First-principles data

bismuth tantalum selenide (Bi$_{2}$TaSe$_{3}$) in P3m1 | PBE+D3(BJ) | density of electronic states g(E) within roughly 0.4 eV on either side of the Fermi level 0.550 states/eV per atom
B$_{3}$AlN$_{2}$P$_{2}$ in P3m1 | PBEsol | mean atomic volume 9.9 Å3/atom
Ti$_{3}$Se$_{5}$S, freestanding sheet, in-plane ε$_{xx}$ = ε$_{yy}$ = +1% | PET-MAD-S 1.6 (machine-learned potential) | strain energy per atom 1.888 meV atom⁻¹ | average in-plane stress (tensile positive) 0.829 N/m
scandium tantalum oxide (Sc$_{3}$TaO$_{7}$) in C222$_{1}$, (010) biaxial strain, ε = -0.8% | mBJ | m$_{e}$* 2.16 mₑ